{"compound": "Sr2Ag4ZnSn3", "space_group": "P-4m2", "system": "neutral Ag vacancy (site 3 of 3), 30-atom cell, from the pure elements", "method": "r²SCAN+SOC", "E_form [eV]": 0.39}
{"compound": "PdLi2Sb", "space_group": "F-43m", "system": "neutral vacancy on the lithium sublattice (next to 4 Li and 4 Pd), supercell size: 32 atoms, reference: pure elements", "method": "mBEEF", "remark": "doubtful: it includes the strain energy of another functional's geometry", "E_form [eV]": 1.60}
{"compound": "VHf6C7", "space_group": "C2/m", "system": "neutral vacancy on the carbon sublattice (site 2 of 4), supercell size: 42 atoms, reference: pure elements", "method": "PET-MAD-S 1.6 (machine-learned potential)", "E_form [eV]": 1.36}
{"compound": "Ba4IrCuZn2", "space_group": "P-6m2", "system": "neutral Ba vacancy (next to 3 Ir and 3 Zn), 32-atom cell, from the pure elements", "method": "HSE", "remark": "doubtful: it includes the strain energy of another functional's geometry", "E_form [eV]": 2.13}
{"compound": "YAgAl", "space_group": "P31m", "system": "neutral Al interstitial, 54-atom cell, from the pure elements", "method": "HSE", "remark": "doubtful: it includes the strain energy of another functional's geometry", "E_form [eV]": 1.64}
{"compound": "Ta2TiC3", "space_group": "P-3m1", "system": "neutral Ta-on-Ti antisite, 48-atom cell, from the pure elements", "method": "r²SCAN", "E_form [eV]": 0.41}
{"compound": "Bi3Sc2SbTe9", "space_group": "P1", "system": "neutral vacancy on the tellurium sublattice (site 6 of 9), supercell size: 30 atoms, reference: pure elements", "method": "r²SCAN+D3(BJ)-ATM", "E_form [eV]": 2.13}
{"compound": "dolomite-type CaB2SnO6", "system": "neutral vacancy on the boron sublattice, supercell size: 40 atoms, reference: pure elements", "method": "HSE", "remark": "doubtful: it includes the strain energy of another functional's geometry", "E_form [eV]": 11.23}